Calculated properties

At the PET-OMat-S (machine-learned potential) level, MnSiSb2 (P3m1) shows a bulk modulus K of 35 GPa.